Calculated properties

compound; space group; case; method; remark; result
ZnInGaO4; R3m; interstitial F, ordered model, charge -1; HSE; its small supercell probably lowers the symmetry; "on-site force constant of F (softest direction) 4.4 eV/Å²; on-site force constant of F (intermediate direction) 21.5 eV/Å²; on-site force constant of F (stiffest direction) 21.7 eV/Å²"
hydroxylated α-Al2O3(0001), with 15.3 bridging OH per nm²; -; "surface O atom (bonded to H and 2 Al, and to Zr of the adsorbate; donating 2 H bonds to O; level with the adsorbate-free surface's top heavy atom; one of 3 alike) beside intact adsorbed ZrI4, coverage 0.73 per nm²"; r2SCAN+rVV10; -; "bond length O-H 0.99 Å; shortest bond length O-Al 1.91 Å; longest bond length O-Al 2.01 Å; bond length O-Zr (to the adsorbate) 2.27 Å; shortest hydrogen-bond length from H to its acceptor (donated to O) 2.01 Å"
low quartz (SiO2); -; Au at an interstitial site, total magnetic moment 1 μB for q = 0 and 0 μB for q = -1, metastable configuration at q = 0; HISS; "one charge is never the lowest (negative U); such barriers missed their lab check, and real ones can be far lower"; Marcus capture barrier (hole capture at charge -1) 1.95 eV
hydroxylated monoclinic HfO2(-111), with 2.3 terminal OH and 2.3 bridging OH per nm²; -; "reaction O-HfCl3* + OH → O-HfCl2(OH)* + Cl (ligand's substitution by a radical; following O-H* + HfCl4 → O-HfCl3* + HCl; the grafted Hf is bonded to two O and one OH of the surface), 1.31 nm² cell"; rev-vdW-DF2//r2SCAN+rVV10; not checked against measurements; reaction energy (from the separated reactants to the separated products) -0.95 eV